[r²SCAN+rVV10] RbNpSn₂Br₈ in P2/m: NN Np–Br separation = 2.89 Å, NN Sn–Br separation = 2.89 Å, NN Rb–Br separation = 3.28 Å
[r2SCAN meta-GGA] wesselsite (SrCuSi₄O₁₀): mh (∥ ab) = 28 m_0
[r²SCAN shifted to the HSE06 gap] LaTiSbO₆ in P312: lowest photon energy with direct absorption coefficient α_dir ≥ 1 μm⁻¹ = 5.08 eV, calculated absorption onset relative to the band gap = 0.38 eV, lowest photon energy with direct absorption coefficient α_dir ≥ 10 μm⁻¹ = 5.16 eV, absorption coefficient at 589 nm from direct transitions = 0.00 per μm, maximum theoretical PV efficiency for a 0.5-micrometer-thick absorber (direct absorption only) = 0.0 %
[r2SCAN meta-GGA] CoPd₅Cu₂ in I4/mmm: cobalt 3d density of states at the Fermi energy per eV per cobalt atom = 0.46, palladium 4d density of states at the Fermi energy per eV per palladium atom = 0.59, copper 3d density of states at the Fermi energy per eV per copper atom = 0.13
[HSE06 hybrid DFT] CsRb₂Ba₂Br₇ in Imm2: calculated bandgap = 5.32 eV
[r²SCAN+U] Ca₃V₂Si₃O₁₂ in P-1: electron density-of-states effective mass = 6.0 m_0, CB effective density of states at 300 K = 3.7e+20 cm^-3, ΔE to next CB (same spin) = 0.00 eV, energy offset to the CBM of the other spin channel = 1.28 eV, effective mass of holes = 8.0 m_0, valence band DOS mass = 3.5 m_0
[r2SCAN meta-GGA] TaNbGe₄ in C2/m: tantalum 5d density of states at the Fermi energy per eV per tantalum atom = 0.51, niobium 4d density of states at the Fermi energy per eV per niobium atom = 0.55, germanium 4s density of states at the Fermi energy per eV per germanium atom = 0.019, germanium 4p density of states at the Fermi energy per eV per germanium atom = 0.12
[r²SCAN+rVV10] BaGe₂Te₄ in I4/m: interband imaginary permittivity ε″ at 0.5 eV = 11, interband imaginary permittivity ε″ at 0.75 eV = 6.5, interband imaginary permittivity ε″ at 1 eV = 7.1, interband imaginary permittivity ε″ at 1.25 eV = 6.5, interband imaginary permittivity ε″ at 1.5 eV = 4.8, interband imaginary permittivity ε″ at 2 eV = 6.4
[r2SCAN meta-GGA] BeP in C2/m: hole eff. mass (3° from [101]) = 0.20 m_0, hole effective mass along b = 0.66 m_0, hole eff. mass (3° from [10−1]) = 0.69 m_0
[r2SCAN meta-GGA] TaMnFe in Imma: plasma frequency = 3.36 eV, rms electron group velocity at EF = 3.43 ×10⁵ m/s, figure of merit ρ0λ = 15.7 ×10⁻¹⁶ Ω m², lowest free-carrier plasma energy = 3.09 eV, max. plasma freq. = 3.63 eV, ρ × λ (best axis) = 13.6 ×10⁻¹⁶ Ω m²
[r2SCAN meta-GGA] V₂WCr in P4/mmm: lightness in the CIE L*a*b* color space = 81, CIELAB a* = -1, color parameter b* = 0.00, colour coordinate C* (CIELAB) = 1
[r2SCAN meta-GGA] CoNb₂S₄ in Pnnm: elastic constant C44 = 67.2 GPa, elastic constant C55 = 78.7 GPa, elastic constant C66 = 67.6 GPa